{"formula": "Zr2N2Se", "sg": "P63/mmc, no. 194", "xc": "r²SCAN+rVV10", "magnetization M [μB/atom]": 0.00}
{"formula": "BaCaSb", "sg": "P-62m, no. 189", "xc": "r²SCAN+rVV10", "magnetization M [μB/atom]": 0.33}
{"formula": "Na3PaSe4", "sg": "I-43m, no. 217", "xc": "r²SCAN+rVV10", "magnetization M [μB/atom]": 0.00}
{"formula": "Rb3Nb5O10", "sg": "Amm2, no. 38", "xc": "r2SCAN", "magnetization M [μB/atom]": 0.00}
{"formula": "HgCr2O7", "sg": "R-3c, no. 167", "xc": "r²SCAN+U", "magnetization M [μB/atom]": 0.00}
{"formula": "Co2PdPt4Cu", "sg": "P4mm, no. 99", "xc": "r2SCAN", "remark": "the magnetic order is undecided", "magnetization M [μB/atom]": 0.70}
{"formula": "GdRh6SnB2", "sg": "P4/mmm", "xc": "r2SCAN", "magnetization M [μB/atom]": 0.62}
{"formula": "half-Heusler ZrCoSb", "xc": "r2SCAN", "magnetization M [μB/atom]": 0.00}
{"formula": "BaGaSn", "sg": "P3m1, no. 156", "xc": "r2SCAN", "magnetization M [μB/atom]": 0.00}
{"formula": "Cs2CuAlF6", "sg": "P4/mmm, no. 123", "xc": "r2SCAN", "magnetization M [μB/atom]": 0.00}
{"formula": "Y2MgN", "sg": "P63/mmc, no. 194", "xc": "r2SCAN", "magnetization M [μB/atom]": 0.26}
{"formula": "Ba3Lu2O5Se", "sg": "P4/mmm, no. 123", "xc": "HSE06", "magnetization M [μB/atom]": 0.00}
{"formula": "CuCrZrSe4", "sg": "Imma", "xc": "r²SCAN+rVV10", "magnetization M [μB/atom]": 0.00}
{"formula": "NSF", "sg": "Cm", "xc": "r²SCAN+D4", "magnetization M [μB/atom]": 0.00}
{"formula": "LiNiZnAl", "sg": "F-43m, no. 216", "xc": "r2SCAN", "magnetization M [μB/atom]": 0.00}
{"formula": "K3Cu4F12", "sg": "I4mm, no. 107", "xc": "r2SCAN", "magnetization M [μB/atom]": 0.02}